We ran r2SCAN on BaSrV4Mo2O16 in C2/m, #12 (remark: doubtful: the cell and its end members may not have kept one structure) and found that its energy of mixing from BaV2MoO8 and SrV2MoO8 in the P-3m1 structure is 1.072 meV/atom.